formula  method  remark  result
one Cu atom on free-standing single-layer h-BN with a tetravacancy (one N and its three neighbours) where O replaces each of the 6 rim atoms  RPBE on r2SCAN+rVV10 geometries  the same calculation in r2SCAN+rVV10 missed its lab check  E_sheet + E_free atom − E_sheet+atom at the most stable site -0.22 eV; E_TS (through-sheet penetration, free atom = 0) 0.94 eV; most favorable site energy, adatom on the perfect sheet as reference 0.10 eV; E_TS for penetration vs. adatom on the pristine sheet 0.82 eV
one V atom on a free-standing octahedral (1T) PtSe2 monolayer missing one Se atom from its upper face  RPBE on r2SCAN+rVV10 geometries  the same calculation in r2SCAN+rVV10 missed its lab check; a lower state that displaces an atom of the sheet isn't counted  E_sheet + E_free atom − E_sheet+atom at the most stable site 4.28 eV; most favorable site energy, adatom on the perfect sheet as reference -1.80 eV
one W atom on free-standing pristine graphene, at 6% biaxial tension  HSE06+rVV10 on r2SCAN+rVV10 geometries  the same calculation in r2SCAN+rVV10 missed its lab check  E_sheet + E_free atom − E_sheet+atom at the most stable site 1.27 eV; E_TS (through-sheet penetration, free atom = 0) 0.43 eV
lone Cd atom on a substrate-free pristine 1T-SnS2 single layer  RPBE on r2SCAN+rVV10 geometries  the same calculation in r2SCAN+rVV10 missed its lab check  E_sheet + E_free atom − E_sheet+atom at the most stable site 0.36 eV; E_TS (through-sheet penetration, free atom = 0) 2.46 eV
Ir single atom on pristine 1H-phase TaS2 monolayer, free-standing  RPBE on rev-vdW-DF2 geometries  the same calculation in r2SCAN+rVV10 missed its lab check  E_sheet + E_free atom − E_sheet+atom at the most stable site 5.32 eV; E_TS (through-sheet penetration, free atom = 0) -2.07 eV
single Y atom on free-standing ML 1T-SnS2 with a top-bottom S vacancy pair at the shortest possible separation  r2SCAN+rVV10  this method missed its lab check  E_sheet + E_free atom − E_sheet+atom at the most stable site 7.83 eV; E_TS (through-sheet penetration, free atom = 0) -5.21 eV; energy of the Y atom at its global minimum site, bulk Y as reference -3.50 eV; energy change on moving one Y atom from the bulk to the transition state for crossing the sheet -0.87 eV; most favorable site energy, adatom on the perfect sheet as reference -1.93 eV; E_TS for penetration vs. adatom on the pristine sheet 0.70 eV
one Ti atom on free-standing pristine graphene, at 2% biaxial tension  HSE06+rVV10 on r2SCAN+rVV10 geometries  the same calculation in r2SCAN+rVV10 missed its lab check  E_sheet + E_free atom − E_sheet+atom at the most stable site 1.58 eV; E_TS (through-sheet penetration, free atom = 0) 5.33 eV
K single atom on pristine 1H-phase WSe2 monolayer, free-standing  rev-vdW-DF2 on r2SCAN+rVV10 geometries  the same calculation in r2SCAN+rVV10 missed its lab check  E_sheet + E_free atom − E_sheet+atom at the most stable site 0.89 eV; E_TS (through-sheet penetration, free atom = 0) 7.35 eV
Cr adatom on a free-standing 1H-NbS2 monolayer containing a single top-layer S vacancy  r2SCAN+rVV10 on rev-vdW-DF2 geometries  this method missed its lab check; noisy, as this method makes the sheet falsely magnetic  E_sheet + E_free atom − E_sheet+atom at the most stable site 3.35 eV; E_TS (through-sheet penetration, free atom = 0) -0.63 eV; most favorable site energy, adatom on the perfect sheet as reference 0.06 eV; E_TS for penetration vs. adatom on the pristine sheet 2.78 eV
one Pb atom on defect-free freestanding single-layer GaS  r2SCAN+rVV10  this method missed its lab check  E_sheet + E_free atom − E_sheet+atom at the most stable site 0.76 eV; E_TS (through-sheet penetration, free atom = 0) 2.21 eV; energy of the Pb atom at its global minimum site, bulk Pb as reference 2.34 eV; energy change on moving one Pb atom from the bulk to the transition state for crossing the sheet 5.32 eV
one Pd atom on substrate-free graphene with a hexagonal six-atom vacancy whose 6 undercoordinated edge atoms are exchanged for O  r2SCAN+rVV10  this method missed its lab check  E_sheet + E_free atom − E_sheet+atom at the most stable site 1.71 eV; E_TS (through-sheet penetration, free atom = 0) -0.59 eV; energy of the Pd atom at its global minimum site, bulk Pd as reference 2.73 eV; energy change on moving one Pd atom from the bulk to the transition state for crossing the sheet 3.85 eV; most favorable site energy, adatom on the perfect sheet as reference -0.19 eV; E_TS for penetration vs. adatom on the pristine sheet 0.93 eV
one Ti atom on free-standing monolayer h-BN with a single N vacancy  RPBE on r2SCAN+rVV10 geometries  the same calculation in r2SCAN+rVV10 missed its lab check; a lower state that displaces an atom of the sheet isn't counted  E_sheet + E_free atom − E_sheet+atom at the most stable site 2.67 eV; most favorable site energy, adatom on the perfect sheet as reference -2.30 eV